Simulation summary

BeCd3S2Te2(11-20) slab in R3m, 8.4 Å film by DFT-HSE06 → computed E_gap 2.40 eV
Sc3Pt3CuGe2(10-10) slab in P-62m, 5.7 Å film by DFT-HSE06 → computed E_gap 0.00 eV
Nb2In5 in P4/mbm by DFT-HSE06 → computed E_gap 0.00 eV
SrLaCo(100) slab in Cmcm, 5.9 Å film by DFT-HSE06 → computed E_gap 0.00 eV